DFT results

adsorbed Si2Cl6 on CoSi(100) (mixed Co/Si termination, 13.7 Si/nm² preadsorbed), supercell area of 1.17 nm²
functional: r2SCAN+rVV10//rev-vdW-DF2
remark: the same calculation in rev-vdW-DF2 missed its lab check on clean surfaces; an adsorbed state may be short-lived; the slab's lower magnetic state isn't used; it binds differently on the clean surface
change in adsorption energy from the clean surface (positive if weaker): 1.24 eV

H interstitial in the interfacial region of amorphous Al2O3 on the (-201) surface of β-Ga2O3, 5.0 Å into the β-Ga2O3 from interface 2, bonded to 1 O at charge +1, bonded to 2 Ga at charge -1
functional: r2SCAN
remark: one site in one model; shallow levels aren't counted
stable charge across the gap of β-Ga2O3: 1 e